DFT results

Q: What does vdW-DF-cx give for Mo6AlGe in Pm-3?
A: The density of states within about 0.4 eV of the Fermi level is 0.464 states/eV per atom and the energy of mixing from Mo3Ge and Mo3Al in the Pm-3n structure is -11.15 meV/atom.

Q: What does HSE give for Ag2SeS in Cm (remark: doubtful: it relaxed to a cell whose proportions differ from the given one's by over 8%)?
A: The density of states within about 0.4 eV of the Fermi level is 0.166 states/eV per atom, the highest zone-centre vibration of the computed cell is 298.3 cm⁻¹ and the energy of mixing from AgSe and AgS in the C2/m structure is 2.559 meV/atom.

Task: estimate the r2SCAN-L result for Cu3Au-type HfPt3.
Answer: density of states within about 0.4 eV of the Fermi level 0.159 states/eV per atom

Task: estimate the r2SCAN+SOC result for NbW2Mo9 in Immm.
Answer: density of states within about 0.4 eV of the Fermi level 0.531 states/eV per atom and energy of mixing from NbMo3 and WMo3 in the Immm structure -4.389 meV/atom

Q: What does vdW-DF3-opt2 give for NbMo5W2 in P-4m2?
A: The density of states within about 0.4 eV of the Fermi level is 0.678 states/eV per atom.

Q: What does r2SCAN+rVV10 give for CuAsTe in Pnma?
A: The density of states within about 0.4 eV of the Fermi level is 0.186 states/eV per atom.

Task: estimate the HSE result for Pt3Sn4 in C2/m.
Answer: density of states within about 0.4 eV of the Fermi level 0.280 states/eV per atom

Q: What does LDA give for Hf6Mn3NiIr2 in Immm?
A: The density of states within about 0.4 eV of the Fermi level is 0.609 states/eV per atom and the largest spin moment on one atom is 0.000 μB.

Q: What does AM05 give for YCu3AgZn2 in Fmm2?
A: The density of states within about 0.4 eV of the Fermi level is 0.426 states/eV per atom.

Task: estimate the GGA-PBEsol result for Pd5Ge7 in I4mm.
Answer: density of states within about 0.4 eV of the Fermi level 0.388 states/eV per atom, shear modulus (Hill average) 34.58 GPa, Young's modulus (Hill average) 95.02 GPa, elastic constant C11 181.0 GPa, elastic constant C12 105.1 GPa and elastic constant C13 97.82 GPa

Task: estimate the rev-vdW-DF2 result for La6AsP3Se2 in C2.
Answer: density of states within about 0.4 eV of the Fermi level 0.359 states/eV per atom

Q: What does HSE give for Co4Ni4AsP3 in I4mm (at 2.5 GPa)?
A: The density of states within about 0.4 eV of the Fermi level is 0.190 states/eV per atom.

Task: estimate the OFR2 result for CuNiO2 in C2/m.
Answer: density of states within about 0.4 eV of the Fermi level 0.234 states/eV per atom, spin polarisation near the Fermi level 86.66 % and largest spin moment on one atom 1.291 μB

Q: What does r2SCAN+rVV10 give for Ti6FeRuRh4 in I4/mmm?
A: The density of states within about 0.4 eV of the Fermi level is 0.842 states/eV per atom and the energy of mixing from Ti3FeRh2 and Ti3RuRh2 in the P4/mmm structure is 6.271 meV/atom.

Task: estimate the LDA result for CoNiB in Fmmm.
Answer: density of states within about 0.4 eV of the Fermi level 1.035 states/eV per atom, spin polarisation near the Fermi level -10.53 % and largest spin moment on one atom 0.419 μB

Q: What does HSE12s give for AlCd in P-6m2 (3/3 superlattice) (remark: doubtful: differences from other cells or methods may come from unequal k-meshes, smearings or other settings)?
A: The density of states within about 0.4 eV of the Fermi level is 0.312 states/eV per atom.

Task: estimate the r²SCAN result for Nd2Ir3Pt in R-3m.
Answer: density of states within about 0.4 eV of the Fermi level 1.379 states/eV per atom, spin polarisation near the Fermi level 63.86 %, largest spin moment on one atom 3.349 μB and energy of mixing from NdPt2 and NdIr2 in the Fd-3m structure -1.309 meV/atom

Q: What does HSE give for Pt4NiHg in P4/mmm?
A: The density of states within about 0.4 eV of the Fermi level is 0.424 states/eV per atom, the spin polarisation near the Fermi level is -13.78 % and the largest spin moment on one atom is 1.356 μB.

Q: What does r2SCAN+rVV10 give for CoRhAs2 in Pmn21?
A: The density of states within about 0.4 eV of the Fermi level is 0.510 states/eV per atom and the energy of mixing from RhAs and CoAs in the Pnma structure is 43.39 meV/atom.

Q: What does HSE06+D3(BJ) give for ordered PtS0.6SeTe0.4 in P3m1 (biaxially strained by -1% in the (0001) plane) (remark: doubtful: it relaxed to a cell whose proportions differ from the given one's by over 8%)?
A: The density of states within about 0.4 eV of the Fermi level is 0.167 states/eV per atom, the energy relative to the unstrained cell is 1.948 meV/atom and the mean in-plane stress, positive in tension is -1.757 GPa.

Q: What does r²SCAN give for ordered OsAl0.5In0.5O4 in P-1?
A: The density of states within about 0.4 eV of the Fermi level is 0.266 states/eV per atom, the spin polarisation near the Fermi level is -3.81 % and the largest spin moment on one atom is 1.291 μB.

Q: What does r2SCAN+rVV10 give for ordered Ta1.5Nb0.5Rh2In in Amm2?
A: The density of states within about 0.4 eV of the Fermi level is 0.667 states/eV per atom.

Q: What does r²SCAN give for Pt3RhCu2Al6 in I4mm (biaxially strained by +1% in the (001) plane)?
A: The density of states within about 0.4 eV of the Fermi level is 0.331 states/eV per atom, the energy relative to the unstrained cell is 1.499 meV/atom and the mean in-plane stress, positive in tension is 1.951 GPa.

Task: estimate the r2SCAN+D3(BJ) result for 3R-niobium disulfide.
Answer: density of states within about 0.4 eV of the Fermi level 0.702 states/eV per atom and highest zone-centre vibration of the computed cell 392.7 cm⁻¹

Task: estimate the LDA result for VMo3 in Immm.
Answer: density of states within about 0.4 eV of the Fermi level 0.578 states/eV per atom

Q: What does BEEF-vdW give for Ti2BiSbAs2 in Cm?
A: The density of states within about 0.4 eV of the Fermi level is 0.419 states/eV per atom and the energy of mixing from Ti2BiSb3 and Ti2BiAs3 in the Fmm2 structure is 7.645 meV/atom.

Task: estimate the HSE result for YMn2SnSi in Cmcm.
Answer: density of states within about 0.4 eV of the Fermi level 0.268 states/eV per atom, spin polarisation near the Fermi level -30.56 %, highest zone-centre vibration of the computed cell 363.8 cm⁻¹ and largest spin moment on one atom 4.157 μB

Q: What does LDA give for BaMnNiSb2 in F222?
A: The density of states within about 0.4 eV of the Fermi level is 0.686 states/eV per atom, the spin polarisation near the Fermi level is -6.57 % and the largest spin moment on one atom is 3.150 μB.

Task: estimate the rMS-RPBEl result for RbRuO3 in R-3m.
Answer: density of states within about 0.4 eV of the Fermi level 0.363 states/eV per atom

Q: What does HISS give for ordered BaZn0.75Cd0.25Sn in Imm2?
A: The density of states within about 0.4 eV of the Fermi level is 0.186 states/eV per atom.

Task: estimate the vdW-DF2 result for LaRu2SiGeN in I4mm.
Answer: density of states within about 0.4 eV of the Fermi level 0.451 states/eV per atom

Q: What does GAM give for ordered K0.25Rb0.75HPo in Imm2?
A: The density of states within about 0.4 eV of the Fermi level is 0.505 states/eV per atom.